First-principles data

Crystal & Symmetry & Case & Functional & Remark & Result \\
\hline
K2SnHfSe4 & P2/m & +3.38% shear strain between [100] and [010] & PBEsol & - & E(ε) − E(0) 3.028 meV per atom; tangential stress 1.050 GPa \\
In4N3P & No. 6 & - & PBEsol & without LO-TO splitting & highest Γ-point phonon frequency 534 1/cm \\
yttrium manganese nickel germanide Y2MnNi3Ge4 & No. 21 & - & PBEsol & - & theoretical VBM–CBM gap 0.00 eV \\
Ge8SiC & No. 44 & biaxially strained by -3.6% in the (001) plane & r2SCAN+D3(BJ)-ATM & - & density of states N(E) averaged over approximately EF ± 0.2 eV 0.061 states/eV per atom \\
NaIn2GaI4 & P2/m & +1.5% uniaxial strain along [001], other dimensions held & TM & - & E(ε) − E(0) 0.761 meV per atom; axial stress under uniaxial loading (tensile positive) 0.451 GPa \\
Ta4W4CuRu intermetallic & No. 65 & - & HSE06 & - & theoretical VBM–CBM gap 0.00 eV \\
AgYCaSSe2 & No. 63 & - & r²SCAN & - & direction-averaged hole mass mh (harmonic mean) 0.644 m_0 \\
scandium indium aluminum nitride Sc2InAlN4 & No. 10 & - & r²SCAN & - & ΔEf -1.31 eV/atom \\
Al4Ga2N3As3 & No. 8 & under uniaxial strain of +0.8% in the [100] direction & PET-MAD-S 1.6 (machine-learned potential) & without LO-TO splitting & highest Γ-point phonon frequency 693 1/cm \\
rubidium cadmium indium bromide RbCdInBr6 & No. 149 & - & PBEsol & - & softest optical mode frequency at q = 0 (negative if unstable) 32.30 1/cm; ε∞ (isotropic average) 3.303; orientationally averaged refractive index in the long-wavelength limit 1.817; ne − no -0.175 \\
Ga2B4N3P3 & No. 21 & - & r2SCAN+D4 & doubtful: it includes the strain energy of another functional's geometry & ΔEf -0.33 eV/atom \\
BeCd3Te4 & I-42m & - & HISS+SOC & - & theoretical minimum direct band gap 2.016 eV \\